Computed values

post-reactive complex for RuF5 + Al(CH3)2Cl → RuClF4 + Al(CH3)2F (ligand exchange, gas phase), total spin 3/2 by ωB97M-V//ωB97X-D3(BJ) (remark: not checked against measurements) → H(298 K) − ΣH(free reactants, 298 K) -245.3 kJ/mol
Cr/Cu(100), single adatom at a close-packed step by transition-state theory on r2SCAN+rVV10 (remark: this method missed its lab check on barriers; the prefactor is assumed, and may be tenfold off) → step-down rate per path via exchange with a step-edge atom at 25 °C 64 s⁻¹, step-down rate per path via exchange with a step-edge atom at 100 °C 9000 s⁻¹, step-down rate per path via exchange with a step-edge atom at 250 °C 2.5e+06 s⁻¹, step-down rate per path via exchange with a step-edge atom at 400 °C 5.8e+07 s⁻¹
protonolysis reaction HfCl4 + HN(CH3)2 → Hf(N(CH3)2)Cl3 + HCl in the gas phase by transition-state theory with Eckart tunneling on PBE0-D3(BJ)//ωB97X-D3(BJ) (remark: the same calculation in ωB97M-V missed its lab check on rates) → log10 k at 100 °C (high-pressure limit, k in cm³ molecule⁻¹ s⁻¹) -21.3, log10 k at 200 °C (high-pressure limit, k in cm³ molecule⁻¹ s⁻¹) -19.7, log10 k at 300 °C (high-pressure limit, k in cm³ molecule⁻¹ s⁻¹) -18.6, log10 k at 400 °C (high-pressure limit, k in cm³ molecule⁻¹ s⁻¹) -17.8
amorphous indium gallium oxide with an atomic In:Ga ratio of 1:5, O atom (bonded to 1 In and 2 Ga; 3.83 Å from the defect) at interstitial H (charge +1; as a hydroxyl; nearest metals Ga at 2.3 Å, Ga at 2.5 Å, Ga at 2.6 Å, Ga at 3.0 Å and Ga at 3.2 Å) by LAK on r2SCAN geometries (remark: such values missed their lab check; a learned potential made the glass) → C_Q (e²qQ/h) of ¹⁷O 4.72 MHz
amorphous gallium zinc oxide with an atomic Ga:Zn ratio of 1:1, O atom (bonded to 1 Ga and 2 Zn; 2.61 Å from the defect) at an O vacancy with one H 2.8 Å away (charge -1; as H on metal; the missing O was bonded to 2 Ga and 1 Zn; the metals nearest to the vacant site are Ga at 1.5 Å, Zn at 1.9 Å, Ga at 2.1 Å, Zn at 3.3 Å and Ga at 3.4 Å) by HSE06 on r2SCAN geometries (remark: such values missed their lab check; a learned potential made the glass; metals trap two of the electrons) → C_Q (e²qQ/h) of ¹⁷O 4.82 MHz
wurtzite GaN (space group P63mc, hexagonal), Fe–Be complex (Fe(Ga)–Be(i)), charge 0, Cs symmetry, local vibrational mode: the 3rd highest of 4 found about its light atoms, in a phonon gap by RPBE at r2SCAN's lattice (remark: its lab check passed, but had no case like this) → ν_harm 405 1/cm
the aqueous cleavage of the Si-O bond of Si(CH3)2(OH)-OSiH3 (a cluster model of a low-k organosilicate) by two HF, 3 further explicit waters, etchant at 1 mol/L, its parts already together, associative path by ωB97M-V/SMD//B3LYP-D4 (remark: this method missed its lab check; the change with temperature is unreliable) → Gibbs free energy barrier at 80 °C (largest rise from the reactants or any preceding minimum) 84.5 kJ/mol, log10 of the per-bond transition state theory rate in s⁻¹ at 80 °C with 1 M preformed etchant complex 0.4
a shorted capacitor of polar (Pca21) ZrO2 (001) between Ti-ended TiN(111) electrodes, 8 cation planes thick, rock-salt TiN strained to fit the film, abrupt single-domain model, polarization counted from cubic fluorite, with 1/2 H added for each outermost cation at its top interface, at the bottom electrode by RPBE on r2SCAN+rVV10 geometries (remark: the same calculation in r2SCAN+rVV10 missed its lab check; a band edge is near the Fermi level in r2SCAN+rVV10, so carriers may spill into the film; electrons in the film probably pin an interface's barrier; includes any change in the interface's bonding) → change in electron barrier height on polarisation reversal (pointing away from the electrode minus towards it) 0.57 eV